Within DFT-PBEsol, Al2Ba3Sn2 (space group Immm) is found to have a phonon-limited electrical resistivity at 300 K in the lowest-resistivity direction of 44.90 μΩ cm, a ρ_max/ρ_min over crystal directions of 15.25, a phonon-limited electrical resistivity at 77 K from the Ziman formula of 17.53 μΩ cm, a relative temperature coefficient of the electron-phonon resistivity, d(ln ρ)/dT, at 300 K of 0.349 % per K, a τ_Drude(300 K) of 13.0 fs and a PBEsol plasma energy of 2.06 eV.
Within DFT-PBEsol, Ag4CaMg2 (space group I4/mmm) is found to have a phonon-limited electrical resistivity at 300 K in the lowest-resistivity direction of 7.74 μΩ cm, a ρ_max/ρ_min over crystal directions of 1.03 and a ρ(300 K) for 8 nm × 8 nm wire of 23.2 μΩ cm.
VGaAl2 (space group I4/mmm) was studied in DFT-PBEsol, where its phonon-limited electrical resistivity at 300 K in the lowest-resistivity direction equals 22.04 μΩ cm, its ρ_max/ρ_min over crystal directions equals 1.24, its phonon-limited electrical resistivity at 77 K from the Ziman formula equals 1.88 μΩ cm, its relative temperature coefficient of the electron-phonon resistivity, d(ln ρ)/dT, at 300 K equals 0.41 % per K, its τ_Drude(300 K) equals 80.3 fs and its PBEsol plasma energy equals 1.61 eV.
D019 GaTi3 was studied in DFT-r2SCAN, where its phonon-limited electrical resistivity at 300 K in the lowest-resistivity direction equals 29.13 μΩ cm.
NSc2Tl (space group P6_3/mmc) was studied in DFT-PBEsol, where its phonon-limited electrical resistivity at 300 K in the lowest-resistivity direction equals 12.66 μΩ cm, its ρ_max/ρ_min over crystal directions equals 7.47, its phonon-limited electrical resistivity at 77 K from the Ziman formula equals 2.44 μΩ cm, its relative temperature coefficient of the electron-phonon resistivity, d(ln ρ)/dT, at 300 K equals 0.39 % per K, its τ_Drude(300 K) equals 13.9 fs and its PBEsol plasma energy equals 4.44 eV.
AgHSr (space group Cmcm) was studied in DFT-PBEsol, where its phonon-limited electrical resistivity at 300 K in the lowest-resistivity direction equals 38.14 μΩ cm, its ρ_max/ρ_min over crystal directions equals 1.35, its phonon-limited electrical resistivity at 77 K from the Ziman formula equals 8.37 μΩ cm, its relative temperature coefficient of the electron-phonon resistivity, d(ln ρ)/dT, at 300 K equals 0.40 % per K, its τ_Drude(300 K) equals 12.0 fs and its PBEsol plasma energy equals 3.10 eV.
Ca2LiN2Ni (space group Pmmm) was studied in DFT-PBEsol, where its phonon-limited electrical resistivity at 300 K in the lowest-resistivity direction equals 1.04 μΩ cm, its ρ_max/ρ_min over crystal directions equals 147.52, its phonon-limited electrical resistivity at 77 K from the Ziman formula equals 0.22 μΩ cm, its relative temperature coefficient of the electron-phonon resistivity, d(ln ρ)/dT, at 300 K equals 0.47 % per K, its τ_Drude(300 K) equals 149.0 fs and its PBEsol plasma energy equals 3.29 eV.
B2 nickel beryllide was studied in DFT-PBEsol, where its phonon-limited electrical resistivity at 300 K in the lowest-resistivity direction equals 6.54 μΩ cm, its ρ_max/ρ_min over crystal directions equals 1.00, its phonon-limited electrical resistivity at 77 K from the Ziman formula equals 0.53 μΩ cm, its relative temperature coefficient of the electron-phonon resistivity, d(ln ρ)/dT, at 300 K equals 0.45 % per K, its τ_Drude(300 K) equals 17.5 fs and its PBEsol plasma energy equals 6.54 eV.